First-principles data

Cs1 Fe1 Mn1 Te3 (space group C222_1) was studied in HSE06, where its calculated smallest valence-to-conduction band separation at the same k-point equals 1.27 eV. Within HSEsol, Bi1 Cs2 Li1 (space group Cmcm) is found to have a mean atomic volume of 44 A^3/atom. Within HSE06, CuHgSeCl (space group Pbam) is found to have a calculated bandgap of 1.8 eV. Cd1 Li2 Si1 (space group P6_3/mmc) was studied in r²SCAN, where its D_calc equals 3.60 g/cm^3, its cohesive energy (E_coh) equals 2.47 eV atom⁻¹ and its DOS at the Fermi level equals 0.082 per eV per atom.